{"compound": "InGaZnO4 in the amorphous state", "system": "11 O atoms (those within 4 Å of the defect) at an O vacancy (charge +2; the missing O was bonded to 1 Ga and 2 Zn; nearest metals Zn at 2.0 Å, Zn at 2.0 Å, Ga at 2.6 Å, Ga at 2.9 Å and In at 3.7 Å)", "method": "r²SCAN", "remark": "not checked against measurements; a learned potential made the glass; includes a lasting rearrangement of the glass; without the cell's charged background, about 0.2 eV higher per unit of positive charge", "mean O 1s binding energy shift in the initial-state approximation, relative to the same atoms without the defect [eV]": 0.13}